DFT results

We ran r²SCAN+rVV10 on a single Na atom adsorbed on a free-standing 1H-MoS2 monolayer containing one substitutional Re at one Mo site (remark: this method missed its lab check) and found that its binding energy (at its deepest site, against the free atom, positive if bound) is 1.68 eV, its energy relative to the free atom (at the transition state for passing through) is 5.58 eV, its energy relative to bulk Na (at its deepest site) is -0.54 eV, its energy relative to bulk Na (at the transition state for passing through) is 6.71 eV, its energy relative to an adatom on the pristine sheet (at its deepest site) is -0.18 eV and its energy relative to an adatom on the pristine sheet (at the transition state for passing through) is 7.07 eV.
When a complex of an interstitial H atom and a Si-site vacancy in zinc-blende SiGe (an ordered alloy, charge -2, spin 1/2, about Cs symmetry, nucleus: Ge with 3 Si at 2.41 to 2.47 Å and 1 H at 2.69 Å, with the most spin, mean of 2 alike) is calculated with HSE (remark: the isotropic part lacks core polarization), the principal ⁷³Ge hyperfine value (smallest in size) is -190 MHz, the principal ⁷³Ge hyperfine value (middle in size) is -192 MHz and the principal ⁷³Ge hyperfine value (largest in size) is -217 MHz.
When the acid dissociation [W(OH)4(H2O)2] ⇌ [W(OH)5(H2O)]⁻ + H⁺ in water is calculated with ωB97M-V/SMD//B3LYP-D4 with no outer waters and a literature proton hydration energy (remark: this method missed its lab check; the method's mean absolute error on like measurements is 4.1 log units), the pKa at 25 °C is 8.1 and the standard Gibbs energy of reaction at 25 °C is 46.0 kJ/mol.
When the reaction SnH3* → SnH* + H2(g) (elimination from an adsorbed fragment; the group's H leaves with one of its own H atoms) at the two atoms of one dimer (Si-SnH3 and Si-H) on H-terminated Si(001)-(2×1) except at the reaction site (2.36 nm² cell) is calculated with ωB97M-V//r²SCAN+rVV10 (remark: not checked against measurements; the surface rearranged as it relaxed), the reaction energy (to the separated products) is 0.74 eV, the reaction energy (to the adsorbed products, before desorption) is 0.63 eV and the desorption energy of the gaseous product is 0.11 eV.
When C replacing O in monoclinic hafnium zirconate (HfZrO4) (Pc) (polar orthorhombic phase, Hf and Zr in alternate (001) planes, charge +2, at a 4-fold site of O, C1 symmetry, atom: the defect's C, with 2 O, 1 Hf and 2 Zr as neighbours) is calculated with r²SCAN, the on-site force constant (stiffest axis, with all other atoms held) is 27.0 eV/Å², the on-site force constant (middle axis, with all other atoms held) is 22.4 eV/Å² and the on-site force constant (softest axis, with all other atoms held) is 10.7 eV/Å².
When the NH adlayer on the Si/Ti-terminated C54-TiSi2(131) surface (a < b < c) (1.11 nm² cell) is calculated with rev-vdW-DF2 (remark: the surface itself rearranges), the work function (16.3 per nm²) is 2.95 eV and the mean Bader charge per adsorbate (16.3 per nm²) is -1.45 e.
When RP Ca2ZrO4 ((001) film at +2% biaxial strain, space group Pbca, the ideal Ruddlesden-Popper cell's axes a ≤ b) is calculated with r²SCAN+rVV10 (remark: this method missed its lab check; r2SCAN+rVV10 missed a lab check of how strain shifts anatase's soft mode), the soft-mode frequency along a is 154 cm-1, the soft-mode frequency along b is 154 cm-1, the soft-mode frequency along c is 191 cm-1, the soft-mode share of the ionic permittivity along a is 0.14, the soft-mode share of the ionic permittivity along b is 0.14 and the soft-mode share of the ionic permittivity along c is 0.22.
When an O atom (bonded to 1 In and 2 Ga; 3.49 Å from the defect) at interstitial H (charge +1; as a hydroxyl; nearest metals Zn at 2.4 Å, Zn at 2.5 Å, Zn at 2.7 Å, Ga at 3.1 Å and Ga at 3.1 Å) in amorphous 1:2:1 indium-gallium-zinc oxide is calculated with HSE06 on r²SCAN geometries (remark: such values missed their lab check; a learned potential made the glass; the sign means little, as η is near 1), the quadrupole coupling C_Q of ¹⁷O is 3.24 MHz.